| Formula | Functional | Remark | Result |
|---|---|---|---|
| the reaction Pt(cyclo[C(CH2)CHCHCHCH])(CH3)3* → Pt(CH3)3* + cyclo[C(CH2)CHCHCHCH]* on Pt(111) | r2SCAN+rVV10//rev-vdW-DF2 | the same calculation in rev-vdW-DF2 missed its lab check; an adsorbate's ring lies on the surface, and has nearly left its metal | barrier height from the adsorbed reactant to the transition state 0.05 eV |
| CH$_3$I on the Si-terminated (110) surface of Mo$_5$Si$_3$ | optB88-vdW//rev-vdW-DF2 | the same calculation in rev-vdW-DF2 missed its lab check on binding energies | adsorption Gibbs free energy ΔG$_{ads}$(T, p) at T = 200 °C and p = 10 Pa, harmonic approximation 0.26 eV; adsorption Gibbs free energy ΔG$_{ads}$(T, p) at T = 300 °C and p = 10 Pa, harmonic approximation 0.48 eV; adsorption Gibbs free energy ΔG$_{ads}$(T, p) at T = 400 °C and p = 10 Pa, harmonic approximation 0.71 eV |